Simulation summary

* bare Ta(110), reaction OMe* → H2C=O* + H* (ligand's decomposition on a metal; following MeOH → OMe* + H), 1.23 nm² cell: r²SCAN+rVV10 d(C–H) at the TS (bond cleaved) 1.43 Å, lower bound on the imaginary frequency of the transition state 900 cm^-1